Computed values

Within r2SCAN, monoclinic KLa2OsO6 (space group P2_1/c, no. 14) is found to have a potassium 3p occupation number per atom of 5.9, a centroid of the occupied K 3p PDOS (E_VBM = 0) of -12.92 eV, a lanthanum 5d occupation number per atom of 1.1, a centroid of the occupied La 5d PDOS (E_VBM = 0) of -3.65 eV, a lanthanum 4f occupation number per atom of 0.2 and a centroid of the occupied La 4f PDOS (E_VBM = 0) of -2.69 eV.
tetragonal Ta2Rh2InSb (space group I-42d, no. 122) was studied in r2SCAN, where its average net Bader charge per Ta atom equals 1.37 e, its average net Bader charge per Rh atom equals -1.43 e, its average net Bader charge per In atom equals 0.15 e and its average net Bader charge per Sb atom equals -0.04 e.
Ca3Ga4Ge2 (space group C2/m) was studied in r2SCAN, where its ε′(633 nm) equals 15 and its imaginary relative permittivity (2nk) at 633 nm equals 16.
Within r2SCAN, Sr2Au4Zn3Ge (space group P-4m2) is found to have a strontium electric field gradient (Vzz) of 0.70 ×10²¹ V/m², a ηQ(Sr) of 0.92, an unsigned quadrupole coupling constant (QCC) of Sr of 5.19 MHz, a highest-frequency Sr NQR line of 0.803 MHz, a germanium electric field gradient (Vzz) of -3.94 ×10²¹ V/m² and a ηQ(Ge) of 0.00.